Simulation summary

At the r2SCAN+rVV10 with HSE06 band edges level, the point defect Ba$_{In}$ in Ba$_3$InSe$_4$Br (I4/mcm) (under the most favorable growth conditions for the defect) shows an energy of defect formation with the Fermi level at the gap centre of 2.78 eV.
According to r2SCAN+rVV10 with HSE06 band edges, Ge on Sb's site in KSb (P21/c) (site 4e at 0.32 0.6 0.29, in the growth that favours it most) has an energy of defect formation with the Fermi level at the gap centre of 0.50 eV.
According to r2SCAN with HSE06 band edges, the point defect Tl$_{Pb}$ in lead uranate (PbUO$_4$) (Pbcm) (under the most favorable growth conditions for the defect) has an energy of defect formation with the Fermi level at the gap centre of 0.40 eV.
At the r2SCAN with HSE06 band edges level, the point defect O$_{F}$ in Sr$_2$TiO$_3$F$_2$ (P4/nmm) (Wyckoff position 2c at (0.25, 0.25, 0.56), growth conditions giving the defect its lowest formation energy) (remark: further charges may be stable) shows an energy of defect formation with the Fermi level at the gap centre of -0.16 eV.